At the r2SCAN with semicore states level, an O atom (bonded to 1 In and 2 Ga at 1.84 to 2.13 Å) in amorphous InGaZnO4 of low density (5.24 g/cm³) (defect-free, quenched sample 3) (remark: such values missed their lab check; a learned potential made the glass) shows a C_Q(¹⁷O) of 4.80 MHz.